Calculated properties

1. the reaction Ir(EtCp)(chd)* → Ir(EtCp)* + chd* on Ir(211) precovered with 1.6 (EtCp) per nm², 1.82 nm² cell, chd: 1,3-cyclohexadiene: harmonic transition-state theory on rev-vdW-DF2 (remark: this method missed its lab check on clean surfaces' barriers; an adsorbate's ring lies on the surface, and has nearly left its metal; may be too fast, as any rise to the separated fragments isn't counted) log10 of the forward rate constant in s⁻¹ (200 °C) 5.5, log10 of the forward rate constant in s⁻¹ (300 °C) 7.0, log10 of the forward rate constant in s⁻¹ (400 °C) 8.0
2. step 1,3-cyclohexadiene* → cyclo[CH2CHCHCHCHCH]* + H* on Ru(0001) bearing a precoverage of 2.9 CH2CHCH2 per nm², 1.02 nm² cell, chd: 1,3-cyclohexadiene: harmonic transition-state theory on optB88-vdW//rev-vdW-DF2 (remark: the same calculation in rev-vdW-DF2 missed its lab check on clean surfaces' barriers; may be too fast, as any rise to the separated fragments isn't counted) log10 of the forward rate constant in s⁻¹ (200 °C) 10.9, log10 of the forward rate constant in s⁻¹ (300 °C) 11.3, log10 of the forward rate constant in s⁻¹ (400 °C) 11.6
3. elementary step RhH(CO)4* → RhH(CO)3* + CO* on Rh(111) at an O precoverage of 7.9 nm⁻², slab area 1.01 × 10⁻¹⁴ cm² per cell: harmonic transition-state theory on RPBE//rev-vdW-DF2 (remark: a ligand is bound by another atom than usual; the layer rearranges into a higher form than its reference, and a lower one may exist; an adsorbed state may be short-lived; it may split as it lands; the search may have missed a lower arrangement of the layer; no saddle, and the path may rise further; may be too fast, as any rise to the separated fragments isn't counted; the reactant is unbound in this method, so this means little) log10 of the forward rate constant in s⁻¹ (200 °C) 12.3, log10 of the forward rate constant in s⁻¹ (300 °C) 12.5, log10 of the forward rate constant in s⁻¹ (400 °C) 12.6